crystal  symmetry  theory  result
Sc$_2$MnFe$_3$  P6$_3$/mmc  r²SCAN  absorption of a small sphere in water (400 to 700 nm) 14 μm²/μm³; absorption of a small sphere in water (700 to 1350 nm) 4.9 μm²/μm³
Pr$_2$GeI$_2$  P-3m1  r2SCAN+rVV10  hole mass (in the ab plane) 0.79 m_e; hole mass (along c) 7.5 m_e
TlUBr$_4$  C2/c  r2SCAN+U  site moments (U) 2.71 μB
Ce$_2$Fe$_{17}$N$_3$  R-3m  r²SCAN  net magnetic moment 1.97 μB per atom
BaCuGaGe2  I-4m2  r²SCAN  interband ε2 (0.5 eV) 74; interband ε2 (0.75 eV) 34; interband ε2 (1 eV) 24; interband ε2 (1.25 eV) 23; interband ε2 (1.5 eV) 23; interband ε2 (2 eV) 24
triclinic Li₂AgMnBr₆  P1, triclinic  r2SCAN+U+rVV10  states at the Fermi level 0.19 per eV per atom
SrPdPt$_3$B  P6/mmm  r²SCAN  field gradient Vzz (Pd) -6.40 ×10²¹ V/m²; field gradient's asymmetry (Pd) 0.00; quadrupole coupling size (Pd) 102 MHz; highest NQR line (Pd) 30.6 MHz; field gradient Vzz (B) -0.47 ×10²¹ V/m²; field gradient's asymmetry (B) 0.00
K$_5$Eu$_2$Si$_4$O$_{13}$F  P2$_1$/m  r²SCAN  energy above hull 0.0 meV/atom; cohesive energy 5.49 eV/atom; density 3.65 g/cm³